formula	system	theory	remark	result
monoclinic P21/c HfO2 with 3.12% cation-site Sr doping and 1.56% of O sites vacant for charge compensation	on a (001) polar-phase template at +2% epitaxial strain, in its own energetically favored orientation, one Hf31SrO63 quasirandom configuration	r2SCAN+rVV10	not checked against measurements	mean static permittivity (at fixed strain) 17.4; static permittivity normal to the film (at fixed strain, with its long axis in the film's plane and its twofold axis in the film's plane) 19.6; mean optical permittivity 4.51; lowest principal static permittivity (at fixed strain) 14.7; middle principal static permittivity (at fixed strain) 17.8; highest principal static permittivity (at fixed strain) 19.6
HfO2 in the tetragonal P42/nmc phase with 6.25% yttrium and 6.25% niobium substitution on the cation sublattice	σ = 0, single SQS configuration, Hf28Y2Nb2O64	DFT-HSE06	the same calculation in r2SCAN+rVV10 missed its lab check; the tetragonal cell is distorted, and is tetragonal only on average; the cell is held, and may deform if free	mean static permittivity (at fixed strain) 41.8; lowest principal static permittivity (at fixed strain) 21.1; middle principal static permittivity (at fixed strain) 43.8; highest principal static permittivity (at fixed strain) 60.5
Zn-doped polar orthorhombic ZrO2 (Pca2₁) with Zn on 3.12% of cation sites and charge-compensating vacancies on 1.56% of O sites	film orientation (111), -2% biaxial strain, Zr31ZnO63 simulation cell, one quasi-random structure	r2SCAN+rVV10	not checked against measurements	mean static permittivity (at fixed strain) 24.4; static permittivity normal to the film (at fixed strain) 25.6; mean optical permittivity 5.02; static permittivity along the long axis a (at fixed strain) 20.3; static permittivity along b (at fixed strain) 24.7; static permittivity along the polar axis c (at fixed strain) 28.1
polar orthorhombic (Pca21) ZrO2 with Ca on 3.12% of the cation sites and compensating vacancies on 1.56% of the O sites	stress-free, one quasi-random Zr31CaO63 cell	DFT-PBEsol	-	mean static permittivity (at fixed strain) 26.4; static permittivity along the long axis a (at fixed strain) 22.5; static permittivity along b (at fixed strain) 28.2; static permittivity along the polar axis c (at fixed strain) 28.4
monoclinic P21/c Hf0.5Zr0.5O2 with 6.25% Al substitution on the cation sublattice and, on the O sublattice, 1.56% charge-compensating plus 1.56% uncompensated vacancies	σ = 0, single SQS configuration, Hf15Zr15Al2O62	DFT-r2SCAN	not checked against measurements	mean static permittivity (at fixed strain) 18.4; mean optical permittivity 4.80; lowest principal static permittivity (at fixed strain) 15.4; middle principal static permittivity (at fixed strain) 19.0; highest principal static permittivity (at fixed strain) 20.8
Si-substituted Hf0.5Zr0.5O2 with the tetragonal P42/nmc structure and an Si cation fraction of 6.25%	on a (111) polar-phase template at 0% epitaxial strain, in its own energetically favored orientation, one Hf15Zr15Si2O64 quasirandom configuration	r2SCAN+rVV10	this method missed its lab check; the tetragonal cell is distorted, and is tetragonal only on average	mean static permittivity (at fixed strain) 34.8; static permittivity normal to the film (at fixed strain, with its fourfold axis at about 55° to the film's normal) 35.2; lowest principal static permittivity (at fixed strain) 18.7; middle principal static permittivity (at fixed strain) 42.2; highest principal static permittivity (at fixed strain) 43.4
TiO2 (rutile)	(101) film at +2% biaxial strain, space group P1, the ideal rutile cell's axes, single domain at 0 K and fixed strain	r2SCAN+rVV10 with PBEsol's Born charges and ε∞	this method missed its lab check; its symmetry isn't settled; undoped rutile TiO2 comes out much too soft	mean static permittivity 258; static permittivity normal to the film 246; static permittivity along a 187; static permittivity along b 185; static permittivity along c 403
P42/nmc-phase ZrO2 with 6.25% Al and 3.12% Ce cation substitution, compensated by vacancies on 1.56% of the O sites	σ = 0, single SQS configuration, Zr29Al2CeO63	DFT-r2SCAN	the same calculation in r2SCAN+rVV10 missed its lab check; the tetragonal cell is distorted, and is tetragonal only on average	mean static permittivity (at fixed strain) 37.8; lowest principal static permittivity (at fixed strain) 20.5; middle principal static permittivity (at fixed strain) 44.8; highest principal static permittivity (at fixed strain) 47.9
polar orthorhombic (Pca21) ZrO2 with La on 6.25% of the cation sites and compensating vacancies on 1.56% of the O sites	(111) film at -1% biaxial strain, one quasi-random Zr30La2O63 cell	DFT-r2SCAN	not checked against measurements	mean static permittivity (at fixed strain) 26.5; static permittivity normal to the film (at fixed strain) 27.8; mean optical permittivity 4.99; static permittivity along the long axis a (at fixed strain) 23.1; static permittivity along b (at fixed strain) 27.4; static permittivity along the polar axis c (at fixed strain) 29.0
t-ZrO2:Mn (P42/nmc) with 3.12% Mn on the cation sublattice and 1.56% charge-compensating V_O on the O sublattice	σ = 0, single SQS configuration, Zr31MnO63	DFT-PBEsol	the same calculation in r2SCAN+rVV10 missed its lab check	mean static permittivity (at fixed strain) 50.8; lowest principal static permittivity (at fixed strain) 20.7; middle principal static permittivity (at fixed strain) 65.5; highest principal static permittivity (at fixed strain) 66.3
rutile TiO2/ZrO2 (100) superlattice	1 and 1 cation planes in turn, stress-free, space group Cmc21, the ideal rutile cell's axes, single domain at 0 K and fixed strain	DFT-PBEsol	the same calculation in r2SCAN+rVV10 missed its lab check; the cell is polar, so this may be a frozen ferroelectric's response; undoped rutile TiO2 comes out much too soft	mean static permittivity 42.3; static permittivity normal to the layers 42.2; static permittivity along a 42.2; static permittivity along b 42.2; static permittivity along c 42.5
Hf0.5Zr0.5O2 in the monoclinic P21/c phase with cation-site fractions of 12.5% La and 6.25% Ge and a compensating O-site vacancy fraction of 3.12%	σ = 0, single SQS configuration, Hf13Zr13La4Ge2O62	DFT-HSE06	-	mean static permittivity (at fixed strain) 20.0; lowest principal static permittivity (at fixed strain) 17.3; middle principal static permittivity (at fixed strain) 20.8; highest principal static permittivity (at fixed strain) 21.8
rutile TiO2 with 2 Sn for Ti in 8 formula units	one quasi-random cell, stress-free, space group P1, the ideal rutile cell's axes a ≤ b, single domain at 0 K and fixed strain	DFT (LDA)	the same calculation in r2SCAN+rVV10 missed its lab check; functionals disagree on how polar it is; the cell is polar, so this may be a frozen ferroelectric's response; undoped rutile TiO2 comes out much too soft	mean static permittivity 157; static permittivity along a 197; static permittivity along b 212; static permittivity along c 63.8
anatase TiO2 with 1 Zr for Ti in 8 formula units	(001) film at -2% biaxial strain, space group P2, the ideal anatase cell's axes a ≤ b, single domain at 0 K and fixed strain	DFT-PBEsol	the same calculation in r2SCAN+rVV10 missed its lab check; its symmetry isn't settled	mean static permittivity 38.9; static permittivity normal to the film 27.3; static permittivity along a 44.7; static permittivity along b 44.7; static permittivity along c 27.3
rutile TiO2 codoped with 2 Ta_Ti and 2 N_O per 8 f.u.	most stable of the configurations considered, sp. gr. P1, a ≤ b (ideal rutile axes), single domain at 0 K, cell fixed at its stress-free shape and volume	DFT-PBEsol	the same calculation in r2SCAN+rVV10 missed its lab check; the cell is polar, so this may be a frozen ferroelectric's response; undoped rutile TiO2 comes out much too soft	mean static permittivity 168; static permittivity along a 161; static permittivity along b 175; static permittivity along c 168
P21/c monoclinic phase of Hf0.5Zr0.5O2 with Si dopants occupying 9.38% of cation sites	σ = 0, single SQS configuration, Zr15Hf14Si3O64	DFT (LDA)	the monoclinic phase is strongly distorted	mean static permittivity (at fixed strain) 18.8; lowest principal static permittivity (at fixed strain) 16.4; middle principal static permittivity (at fixed strain) 18.9; highest principal static permittivity (at fixed strain) 21.3
monoclinic P21/c HfO2 with 6.25% cation-site Al doping and 1.56% of O sites vacant for charge compensation	on a (001) polar-phase template at +3% epitaxial strain, in its own energetically favored orientation, one Hf30Al2O63 quasirandom configuration	DFT-r2SCAN	not checked against measurements	mean static permittivity (at fixed strain) 17.8; static permittivity normal to the film (at fixed strain, with its long axis in the film's plane and its twofold axis in the film's plane) 19.4; mean optical permittivity 4.42; lowest principal static permittivity (at fixed strain) 15.3; middle principal static permittivity (at fixed strain) 18.1; highest principal static permittivity (at fixed strain) 19.9
t-ZrO2:In (P42/nmc) with 6.25% In on the cation sublattice and 1.56% charge-compensating V_O on the O sublattice	σ = 0, single SQS configuration, Zr30In2O63	DFT-HSE06	the same calculation in r2SCAN+rVV10 missed its lab check	mean static permittivity (at fixed strain) 51.7; lowest principal static permittivity (at fixed strain) 19.3; middle principal static permittivity (at fixed strain) 62.9; highest principal static permittivity (at fixed strain) 73.0
Ce-substituted Hf0.5Zr0.5O2 with the tetragonal P42/nmc structure and an Ce cation fraction of 12.5%	on a (111) polar-phase template at +2% epitaxial strain, in its own energetically favored orientation, one Hf14Zr14Ce4O64 quasirandom configuration	r2SCAN+rVV10	this method missed its lab check; the tetragonal cell is distorted, and is tetragonal only on average	mean static permittivity (at fixed strain) 32.4; static permittivity normal to the film (at fixed strain, with its fourfold axis at about 55° to the film's normal) 29.8; lowest principal static permittivity (at fixed strain) 21.9; middle principal static permittivity (at fixed strain) 35.4; highest principal static permittivity (at fixed strain) 40.0
tetragonal (P42/nmc) ZrO2 with N on 3.12% of the anion sites and compensating vacancies on 1.56% of the O sites	stress-free, Zr32O61N2 cell	DFT-PBEsol	the same calculation in r2SCAN+rVV10 missed its lab check	mean static permittivity (at fixed strain) 47.0; lowest principal static permittivity (at fixed strain) 21.3; middle principal static permittivity (at fixed strain) 58.5; highest principal static permittivity (at fixed strain) 61.2
P42/nmc-phase Hf0.5Zr0.5O2 with 3.12% Y and 3.12% Sc cation substitution, compensated by vacancies on 1.56% of the O sites	σ = 0, single SQS configuration, Hf15Zr15YScO63	DFT-HSE06	the same calculation in r2SCAN+rVV10 missed its lab check	mean static permittivity (at fixed strain) 55.5; lowest principal static permittivity (at fixed strain) 19.2; middle principal static permittivity (at fixed strain) 71.5; highest principal static permittivity (at fixed strain) 75.9
rutile TiO2 with 1 Ge for Ti in 8 formula units	(110) film clamped to the lattice of SnO2, space group P1, the ideal rutile cell's axes a ≤ b, single domain at 0 K and fixed strain	DFT-PBEsol	the same calculation in r2SCAN+rVV10 missed its lab check; for one orientation of the dopants; the cell is polar, so this may be a frozen ferroelectric's response; undoped rutile TiO2 comes out much too soft	mean static permittivity 90.6; static permittivity normal to the film 62.2; static permittivity along a 69.1; static permittivity along b 56.8; static permittivity along c 146
Mg-doped polar orthorhombic Hf0.5Zr0.5O2 (Pca2₁) with Mg on 6.25% of cation sites and charge-compensating vacancies on 3.12% of O sites	film orientation (111), 0% biaxial strain, Hf15Zr15Mg2O62 simulation cell, one quasi-random structure	r2SCAN+rVV10	not checked against measurements	mean static permittivity (at fixed strain) 23.1; static permittivity normal to the film (at fixed strain) 23.7; mean optical permittivity 4.75; static permittivity along the long axis a (at fixed strain) 19.6; static permittivity along b (at fixed strain) 23.7; static permittivity along the polar axis c (at fixed strain) 25.8
rutile TiO2 with 1 Ti replaced by Ca and 2 interstitial hydrogen in a supercell of 8 formula units	most stable configuration found, fully relaxed cell, monoclinic Cm, parent rutile axes with a ≤ b, monodomain, constant strain, T = 0 K	r2SCAN+rVV10 with PBEsol's Born charges and ε∞	this method missed its lab check; undoped rutile TiO2 comes out much too soft	mean static permittivity 58.6; static permittivity along a 57.4; static permittivity along b 71.5; static permittivity along c 47.0
polar orthorhombic (Pca21) ZrO2 with Sc on 3.12% of the cation sites and Nb on 3.12% of the cation sites	stress-free, one quasi-random Zr30ScNbO64 cell	DFT-r2SCAN	-	mean static permittivity (at fixed strain) 26.3; static permittivity along the long axis a (at fixed strain) 22.2; static permittivity along b (at fixed strain) 28.5; static permittivity along the polar axis c (at fixed strain) 28.3
indium and tantalum co-doped HfO2, monoclinic P21/c polymorph, 6.25% and 6.25% of cation sites respectively	σ = 0, single SQS configuration, Hf28In2Ta2O64	DFT-r2SCAN	-	mean static permittivity (at fixed strain) 18.2; lowest principal static permittivity (at fixed strain) 14.9; middle principal static permittivity (at fixed strain) 19.0; highest principal static permittivity (at fixed strain) 20.7
polar orthorhombic (Pca21) ZrO2 with Ti on 12.5% of the cation sites	(001) film at +2% biaxial strain, one quasi-random Zr28Ti4O64 cell	r2SCAN+rVV10	not checked against measurements; the polar phase is strongly distorted	mean static permittivity (at fixed strain) 38.7; static permittivity normal to the film (at fixed strain) 48.6; mean optical permittivity 5.19; static permittivity along the long axis a (at fixed strain) 23.2; static permittivity along b (at fixed strain) 44.5; static permittivity along the polar axis c (at fixed strain) 48.6
polar orthorhombic (Pca21) HfO2	(001) film at 0% biaxial strain	DFT-PBEsol	not checked against measurements	mean static permittivity (at fixed strain) 22.3; static permittivity normal to the film (at fixed strain) 22.2; mean optical permittivity 5.14; static permittivity along the long axis a (at fixed strain) 19.9; static permittivity along b (at fixed strain) 24.7; static permittivity along the polar axis c (at fixed strain) 22.2
polar orthorhombic (Pca21) ZrO2 with Ba on 3.12% of the cation sites and compensating vacancies on 1.56% of the O sites	(001) film at 0% biaxial strain, one quasi-random Zr31BaO63 cell	DFT (LDA)	not checked against measurements	mean static permittivity (at fixed strain) 24.9; static permittivity normal to the film (at fixed strain) 26.8; mean optical permittivity 5.47; static permittivity along the long axis a (at fixed strain) 21.7; static permittivity along b (at fixed strain) 26.2; static permittivity along the polar axis c (at fixed strain) 26.8
Be-doped polar orthorhombic HfO2 (Pca2₁) with Be on 6.25% of cation sites and charge-compensating vacancies on 3.12% of O sites	σ = 0, single SQS configuration, Hf30Be2O62	DFT-HSE06	-	mean static permittivity (at fixed strain) 21.1; static permittivity along the long axis a (at fixed strain) 18.1; static permittivity along b (at fixed strain) 22.3; static permittivity along the polar axis c (at fixed strain) 22.9
scandium and phosphorus co-doped Hf0.5Zr0.5O2, monoclinic P21/c polymorph, 3.12% and 3.12% of cation sites respectively	σ = 0, single SQS configuration, Hf15Zr15ScPO64	r2SCAN+rVV10	-	mean static permittivity (at fixed strain) 18.6; lowest principal static permittivity (at fixed strain) 15.7; middle principal static permittivity (at fixed strain) 19.4; highest principal static permittivity (at fixed strain) 20.6
monoclinic P21/c Hf0.5Zr0.5O2 with 12.5% cation-site Al doping and 3.12% of O sites vacant for charge compensation	on a (111) polar-phase template at +2% epitaxial strain, in its own energetically favored orientation, one Hf14Zr14Al4O62 quasirandom configuration	DFT-PBEsol	not checked against measurements; linear only in small fields	mean static permittivity (at fixed strain) 26.4; static permittivity normal to the film (at fixed strain, with its long axis at about 55° to the film's normal, its twofold axis at about 55° to the film's normal and the normal within its obtuse angle) 27.5; lowest principal static permittivity (at fixed strain) 16.8; middle principal static permittivity (at fixed strain) 21.1; highest principal static permittivity (at fixed strain) 41.2